DFT results

| formula | symmetry | system | functional | remark | result |
|---|---|---|---|---|---|
| AuAg<sub>2</sub>In | P4/mmm | point defect Hg<sub>In</sub>, substituted fraction x = 1/8 | r2SCAN+SOC | doubtful: it includes the strain energy of another functional's geometry | substitution energy 0.27 eV |
| Sc4P3S | Cmmm | - | r²SCAN | - | density of states within about 0.4 eV of the Fermi level 0.238 states/eV per atom |
| MgAlGaSe<sub>2</sub>Te<sub>2</sub> | C2 | - | MS2 | doubtful: it includes the strain energy of another functional's geometry | energy of formation -0.75 eV/atom |
| hexagonal Ti<sub>3</sub>Sn | - | point defect Ni<sub>Sn</sub>, substituted fraction x = 1/6 | HSE06 | - | substitution energy 1.55 eV |
| ZrS2 | R-3m | - | r2SCAN+D3(BJ) | - | hole mass (harmonic mean over directions) 0.827 m_e |
| Au<sub>4</sub>Cu<sub>2</sub>Zn<sub>3</sub> | - | (001)-oriented slab, roughly 12 angstroms thick, using the ordered phase's crystallographic axes | r²SCAN | - | density of states within about 0.2 eV of the Fermi level 0.251 states/eV per atom |
| (11-20) BaPd<sub>2</sub>Au surface | R-3m | t<sub>film</sub> = 4.6 Å | SCAN+rVV10 | - | density of states within about 0.2 eV of the Fermi level 0.506 states/eV per atom |
| BaFeS<sub>2</sub>O<sub>8</sub> | P-3 | - | HSE06 | doubtful | calculated widest gap near the Fermi level 3.917 eV |